Computed values

According to DFT-HSE06, Co3Zn (10-10) (R-3m) (4.3 Å film) has a work function φ of 4.37 eV.

At the DFT-r2SCAN level, a (010) thin film of Ag2GeSr2 (about 12 Å thick (on the ordered crystal's own axes), with Au for the outermost Ag) shows a work function φ of 2.97 eV.

According to HLE16, the (100) surface of B3N2As (I-4m2) (8.5 Å film) (remark: doubtful) has a work function φ of 5.09 eV.

According to HISS, the (110) surface of ScAu2Zn (Fm-3m) (9.2 Å film) (remark: doubtful) has a work function φ of 4.06 eV.

At the r²SCAN+rVV10 level, a nanosheet of MgO8Pt3 (R-3m) (1 layer) shows a work function φ of 7.63 eV.

At the DFT-PBEsol level, the (110) surface of Ti2CoZn (P4/mmm) (8.5 Å film) shows a work function φ of 4.25 eV.

According to DFT (LDA), the (110) surface of TaPd2Cu (P4/mmm) (10.0 Å film) has a work function φ of 4.84 eV.

At the optB88-vdW level, the (100) surface of Rh3Cu (I4/mmm) (9.3 Å film) shows a work function φ of 5.34 eV.

According to DFT-PBEsol, FePt2Zr5 (010) (Pbam) (10.3 Å film) has a work function φ of 3.60 eV.

In experiments on GaP (F-43m), the work function is 4.7 eV. According to DFT-r2SCAN, a (0001)-oriented surface of GaP (gallium phosphide) (R-3m) (19.1 Å film) has a work function φ of 4.79 eV.

According to HSE12, Ag2CuZn3 (010) (Cmmm) (12.6 Å film) has a work function φ of 4.58 eV.

According to SG4, the (110) surface of PtNi2CuAl4 (P4mm) (4.1 Å film) has a work function φ of 4.71 eV.

At the rMS-RPBEl level, CaCoNiSi2 (100) (I-4m2) (3.9 Å film) shows a work function φ of 3.74 eV.

At the r²SCAN+rVV10 level, C3Ta2Zr (001) (I4/mmm) (13.5 Å film) shows a work function φ of 3.74 eV.

According to optB88-vdW, ordered Y2Si0.5Ge0.5S (100) (I-4m2) (11.3 Å film) has a work function φ of 3.94 eV.

At the HISS level, CaP2Pd4 (001) (P42/mnm) (9.2 Å film) shows a work function φ of 4.30 eV.

At the DFT-HSE06 level, the (10-10) surface of Ba2Ag (P-3m1) (12.3 Å film) shows a work function φ of 2.29 eV.

At the DFT-HSE06 level, the (100) surface of Ti5PtZn2 (I4/mmm) (7.6 Å film) shows a work function φ of 4.04 eV.

According to DFT-PBEsol, NOY2 (11-20) (R-3m) (10.2 Å film) has a work function φ of 3.03 eV.

According to r²SCAN+rVV10, Al5V4 (001) (I4/mmm) (7.1 Å film) has a work function φ of 4.48 eV.

According to DFT-r2SCAN, the (10-10) surface of SrZn2 (P63/mmc) (10.0 Å film) has a work function φ of 2.40 eV.

According to DFT-r2SCAN, HfPdSi (010) (P21/m) (7.8 Å film) has a work function φ of 4.42 eV.

According to MVS, Ca5Pd4Rh (110) (P4/mmm) (7.4 Å film) has a work function φ of 3.32 eV.

At the WC level, AuBa6Pt2 (10-10) (P-31m) (20.5 Å film) shows a work function φ of 1.10 eV.

According to DFT (LDA), Al4MoTi (001) (Imma) (12.1 Å film) has a work function φ of 4.40 eV.

According to mBEEF, a sheet of Hf2TaSn2Se10 (C2/m) (2 layers) (remark: doubtful: the cells may differ in a second way, such as a distortion that only some of them made, so their differences needn't come from the stated change) has a work function φ of 5.73 eV.

At the TM level, a neutral Se-on-Ag antisite defect (SeAg) in a sheet of AgO3Se (20-atom cell) (remark: doubtful) shows a work function φ of 5.46 eV.

At the DFT-HSE06 level, ordered Ba0.5Ca0.5Ni2Ge (11-20) (P-6m2) (8.1 Å film) shows a work function φ of 3.20 eV.

According to HISS, the (10-10) surface of Mg3RhAl3Si2 (P-62m) (17.4 Å film) has a work function φ of 4.02 eV.

At the DFT (LDA) level, a (110) thin film of CuTa2W (about 9 Å thick, with Pt for the outermost Cu) shows a work function φ of 4.79 eV.

According to DFT-HSE06, V3W (110) (Fm-3m) (4.3 Å film) has a work function φ of 4.75 eV.

According to r²SCAN+SOC, the (100) surface of LaPtRhGe2 (P4/nmm) (6.4 Å film) has a work function φ of 3.95 eV.